Calculated properties

| Crystal | Space group | Method | Remark | Magnetization M [μ_B/atom] |
|---|---|---|---|---|
| LaScO3 | P63/mmc | HSE06 hybrid DFT | - | 0.00 |
| NiHg3Pb | R-3m | r2SCAN meta-GGA | the magnetic order is undecided | 0.02 |
| Ba3Ti3O6(BO3)2 | P-62m | r²SCANh | - | 0.00 |
| Ti3Ga | I4/mmm | r2SCAN meta-GGA | - | 0.00 |
| nickel(II) dichromate | P2_1 | r²SCAN+U+rVV10 | - | 0.00 |
| ReAu5Bi3Sb3As6 | P-3 | r2SCAN meta-GGA | - | 0.00 |
| Li2AuGeTe4 | I-42m | r²SCAN+rVV10 | - | 0.00 |
| LuScO3 | P63cm | r²SCAN0 | - | 0.00 |
| layered Li2MnO3 | - | r²SCAN+rVV10 | - | 0.00 |
| Rb2ZnGeSe4 | I-42m | HSEsol | - | 0.00 |
| HfNiPd | P4/nmm | r2SCAN meta-GGA | - | 0.00 |
| Mo2ReSi6 | I4/mmm | r2SCAN meta-GGA | - | 0.00 |
| thallium bismuth disulfide | Fd-3m | r2SCAN meta-GGA | - | 0.00 |
| CsBa7Hf8N16 | Amm2 | r2SCAN meta-GGA | the magnetic order is undecided | 0.02 |
| Hf2Sn4Ta2O13 | P1 | r2SCAN meta-GGA | - | 0.00 |
| NaNi2Te3 | P6_3/mmc | r2SCAN meta-GGA | - | 0.00 |
| Hf2ZrGe3Sb2Te | P4/nmm | r²SCAN+rVV10 | - | 0.00 |
| K2Sr8Te9 | P2/m | vdW-DF-cx | - | 0.00 |
| LiZn2VMoO8 | R3 | r2SCAN meta-GGA | - | 0.00 |
| NaLa2Zr3 | P-3m1 | r2SCAN meta-GGA | - | 0.00 |
| titanium diantimonide | Pnma | r²SCAN+rVV10 | - | 0.00 |
| Nb3Re2Sn2 | I4/mmm | r2SCAN meta-GGA | - | 0.00 |
| Y2ZnSe4 | P63mc | r²SCAN+rVV10 | - | 0.00 |
| Ho2MgTe4 | Fd-3m | r2SCAN meta-GGA | 4f moments left out | 0.00 |